[r2SCAN+U+rVV10] NaAg₂MnBr₆ in R3, no. 146: formation energy = -0.89 eV/atom
[r2SCAN meta-GGA] NiPtZn₂ in P4/mmm, no. 123: interband ε2 (3 eV) = 10, interband ε2 (5 eV) = 6.7